[PBEsol] ordered AlSb0.5P0.5 in P-4m2: V/N = 24.6 Å3/atom
[vdW-DF2] Ca2RuNiGe2 in P-4m2, Co incorporated on the Ru sublattice (CoRu), site fraction 1/4: density of electronic states g(E) within roughly 0.4 eV on either side of the Fermi level = 0.676 states/eV per atom, spin polarization near the Fermi level = 0.84 %, total magnetization of the cell = 1.539 Bohr magnetons, largest single-site spin moment (m_max) = 1.018 Bohr magnetons
[rVV10] Zr3NbTe8 in R-3m: density of electronic states g(E) within roughly 0.4 eV on either side of the Fermi level = 0.492 states/eV per atom, arithmetic mean of the Voigt and Reuss shear moduli = 12.49 GPa, E_VRH = 32.71 GPa, elastic constant C11 = 67.05 GPa, elastic constant C12 = 17.11 GPa, elastic constant C13 = 13.33 GPa
[SevenNet-l3i5 (machine-learned potential)] AgIn5S4Se4 in P-42m, N incorporated on the Se sublattice (NSe), site fraction 1/8: ΔE_sub = 2.90 eV
[PET-OMat-S+D3(BJ) (machine-learned potential)] TeBr4 in P-1, neutral Li at an interstitial site (Li_{i}), 30-atom supercell, Br-rich conditions: E_form = -2.67 eV
[r2SCAN] Cu3Au-type TiPt3, Fe incorporated on the Pt sublattice (FePt), site fraction 1/24 (remark: doubtful): total magnetization of the cell = 1.116 Bohr magnetons
[r2SCAN] Li2BaCaP2 in P-3m1, (11-20)-oriented surface, film thickness 11.0 Å: E_vac − E_VBM = 3.45 eV
[rVV10] HfVS4 in P-3m1, neutral antisite Hf on the vanadium sublattice (Hf_{V}), 36-site supercell: mean outward displacement of first-shell atoms from the defect site = 0.112 Å
[r2SCAN] Y2Sb4O8BrCl in I4/mmm: CBM effective mass = 0.27 m₀
[mBEEF] IrRhNiAl3 in P3m1, Zn incorporated on the Al sublattice (ZnAl) (next to 3 Ir, 2 Ni and 3 Rh), site fraction 1/18: density of electronic states g(E) within roughly 0.4 eV on either side of the Fermi level = 0.481 states/eV per atom
[PBEsol] In2S3 in Fddd: calculated widest gap in the density of states around EF = 0.960 eV, calculated HOMO-LUMO gap = 0.960 eV; vs observed: In2S3 (β, I41/amd): band gap 2.1 eV (indirect)
[rev-vdW-DF2] Ti2F3Br3 in Amm2: heat of formation = -2.33 eV atom⁻¹
[HSEsol] Cs2BiF6 in P-3m1 (remark: doubtful: the average over energy may be far from the value at the Fermi level itself, and can even change the other way): density of electronic states g(E) within roughly 0.4 eV on either side of the Fermi level = 0.299 states/eV per atom
[SevenNet-0 (machine-learned potential)] AuCuSi in F-43m, neutral Au vacancy, 24-atom cell, from the pure elements: E_form = 0.96 eV
[HSE06] Nb2RhAl3 in P63/mmc: density of electronic states g(E) within roughly 0.4 eV on either side of the Fermi level = 0.475 states/eV per atom
[r2SCAN] LaPdGe2 in Cmcm: V/N = 21.2 Å3/atom